Simulation summary

Compound	Space group	System	Theory	Remark	Result
CuCaO2	P4/mmm, no. 123	-	PET-OMat corrected by r2SCAN+U, by classical dynamics	-	Arrhenius barrier E_act for O diffusion at a vacancy fraction of 2% on O sites, by MD with a DFT-corrected force field 0.76 eV; log σ_ion (or upper bound) for O at T = 1200 K and 2% O-site vacancy concentration -1.37 log₁₀ of S/cm
CuY2O4	Cmce, no. 64	-	PET-OMat corrected by r2SCAN+U, by classical dynamics	-	Arrhenius barrier E_act for O diffusion at a vacancy fraction of 2% on O sites, by MD with a DFT-corrected force field 1.00 eV; log σ_ion (or upper bound) for O at T = 1200 K and 2% O-site vacancy concentration -1.06 log₁₀ of S/cm
La4Zn3O9	Pnma	element: O, temperature: 1200, vacancies: 2	PET-MAD corrected by r2SCAN+U, by classical dynamics	from a line fitted to a curved Arrhenius plot	Arrhenius barrier E_act for O diffusion at a vacancy fraction of 2% on O sites, by MD with a DFT-corrected force field 1.18 eV
Ru6Bi4O19	P1, no. 1	-	PET-OMat corrected by r2SCAN, by classical dynamics	from a line fitted to a curved Arrhenius plot	Arrhenius barrier E_act for O diffusion at a vacancy fraction of 2% on O sites, by MD with a DFT-corrected force field 0.89 eV
Pb4La2O7	C2/m	element: O, temperature: 1200, vacancies: 2	PET-MAD corrected by r2SCAN, by classical dynamics	from a line fitted to a curved Arrhenius plot	Arrhenius barrier E_act for O diffusion at a vacancy fraction of 2% on O sites, by MD with a DFT-corrected force field 0.85 eV
Bi3YO6	P-1, no. 2	-	PET-MAD corrected by r2SCAN+U, by classical dynamics	-	Arrhenius barrier E_act for O diffusion at a vacancy fraction of 2% on O sites, by MD with a DFT-corrected force field 0.53 eV; log10 of the O tracer diffusion coefficient (or its upper bound) at 1200 K with 2% O vacancies, from MD with a DFT-corrected potential -5.34 cm²/s; log σ_ion (or upper bound) for O at T = 1200 K and 2% O-site vacancy concentration 0.11 log₁₀ of S/cm
hexagonal La2O3	P-3m1	element: O, temperature: 1200, vacancies: 2	PET-MAD corrected by r2SCAN, by classical dynamics	from a line fitted to a curved Arrhenius plot	Arrhenius barrier E_act for O diffusion at a vacancy fraction of 2% on O sites, by MD with a DFT-corrected force field 0.53 eV